LaMg₂Cu₉ (P6₃/mmc), r2SCAN-relaxed structure by HSE06 + Boltzmann transport with a constant mean free path (remark: not checked against measurements) -> transverse orbital magnetoresistance Δρ/ρ (averaged over three axes, with field times mean free path at 100 T nm) 11 %, transverse orbital magnetoresistance Δρ/ρ (averaged over three axes, with field times mean free path at 1000 T nm) 210 %, longitudinal orbital magnetoresistance Δρ/ρ (averaged over three axes, with field times mean free path at 100 T nm) 3.7 %, longitudinal orbital magnetoresistance Δρ/ρ (averaged over three axes, with field times mean free path at 1000 T nm) 39 %
W5Si3-type pentavanadium trisilicide, r2SCAN-relaxed structure by HSE06 + Boltzmann transport with a constant mean free path (remark: not checked against measurements) -> transverse orbital magnetoresistance Δρ/ρ (averaged over three axes, with field times mean free path at 100 T nm) 6.3 %, transverse orbital magnetoresistance Δρ/ρ (averaged over three axes, with field times mean free path at 1000 T nm) 110 %, longitudinal orbital magnetoresistance Δρ/ρ (averaged over three axes, with field times mean free path at 100 T nm) 2.6 %, longitudinal orbital magnetoresistance Δρ/ρ (averaged over three axes, with field times mean free path at 1000 T nm) 33 %